Calculations on Co diffusion in Rh (bulk) with r2SCAN (remark: this method missed its lab check) yield a migration barrier of the pair of substitutional Co and a vacancy on Rh sites of 1.65 eV.